Calculated properties

According to vdW-DF3-opt1, InSnGaF₆ (P3, no. 143) has a calculated E_gap of 3.10 eV.
At the PBEsol+DMFT level, TaPdNi₂ (P4/mmm, no. 123) shows a calculated E_gap of 0.00 eV.
At the r2SCAN-L level, V₄GaC₂As (P-6m2, no. 187) shows a calculated E_gap of 0.00 eV.
According to DFT-PBEsol, Ag₅Cu₂Au (Pmm2, no. 25) has a calculated E_gap of 0.00 eV.
According to DFT-HSE06, RbBiV₂O₆ (I-42m, no. 121) has a calculated E_gap of 0.00 eV.
At the DFT-r2SCAN level, MgCrF6 (R-3) shows a calculated E_gap of 0.65 eV.
At the evGW0@r2SCAN level, CuCdAlSe₃ (Cm, no. 8) shows a calculated E_gap of 1.02 eV.
At the DFT-HSE06 level, K2SnF6 (Fm-3m) shows a calculated E_gap of 7.85 eV.
According to DFT (LDA), Pt16BiP (C2/m) has a calculated E_gap of 0.00 eV.
At the evGW0@PBEsol level, BaCdAsF (P4/nmm, no. 129) (-1.5% uniaxial strain along [001]) shows a calculated E_gap of 1.56 eV.
At the DFT-HSE06 level, Ca₂Pb₃O₈ (C2/m, no. 12) shows a calculated E_gap of 2.64 eV.
At the DFT-r2SCAN level, TiGe₂SiO₈ (Cmmm, no. 65) shows a calculated E_gap of 2.21 eV.